PBE predicts that orthorhombic InN3ScY (space group Cmcm, orthorhombic) has an energy relative to the I4mm order of 7.855 meV/atom and a hole mass (harmonic mean over directions) of 0.451 m_e. PBEsol gives orthorhombic In2N5Sc2Y (space group Cmcm, orthorhombic) (remark: doubtful: it includes the strain energy of another functional's geometry) an energy relative to the I4mm order of 4.170 meV/atom. PBE+D3(BJ) predicts that orthorhombic BiSbSr4 (space group Cmcm, orthorhombic) has an energy relative to the I4mm order of 0.695 meV/atom. LAK predicts that orthorhombic Bi3In4Sb (space group Pmma, orthorhombic) (Pmma order with 25% unlike pairs) (remark: doubtful: it includes the strain energy of another functional's geometry) has an energy relative to the I4mm order of -1.133 meV/atom.